* gaseous Ti(SH)4⁻, doublet, anion of: tetrakis(sulfanyl)titanium: ωB97X-D3(BJ) center–ligand internuclear distance R(Ti–S) 2.356 angstrom, S-Ti-S bond angle (min.) 106 deg, maximum S–Ti–S valence angle 112 deg
* gaseous Ti(SH)2, name: bis(sulfanyl)titanium: ωB97X-D3(BJ) center–ligand internuclear distance R(Ti–S) 2.319 angstrom, S-Ti-S bond angle 139 deg
* gaseous TiS, name: titanium monosulfide: ωB97X-D3(BJ) Ti-S internuclear distance 2.059 angstrom
* Al (Fm-3m), Ti-S pair (Ti on Al's site and S off-centre on a vacant Al site), 108-site supercell: DFT-r2SCAN Ti–S distance in the lowest-energy configuration found 2.47 angstrom